First-principles data

Calculations on CaReO3 (Imm2) with DFT (r2SCAN) yield a m_h* along a of 1.1 mₑ and a hole mass parallel to the c-axis of 2.6 mₑ.
Calculations on MgSnF4 (C2) with r2SCAN+rVV10 yield a hole mass along the b-axis of 0.69 mₑ, a hole mass 5° off the c-axis of 2.3 mₑ and a hole effective mass at 5° from the a* axis of 26 mₑ.
Calculations on Sr2UPuO6 (P21/c) with r2SCAN+U yield a hole mass 2° off the c-axis of 14 mₑ and a hole mass along the b-axis of 41 mₑ.
Calculations on TaF5 (C2/m) with r2SCAN+rVV10 yield an effective hole mass 5° away from the [10−1] direction of 14 mₑ and an effective hole mass along a direction tilted 20° from the normal to the a–b plane of 34 mₑ.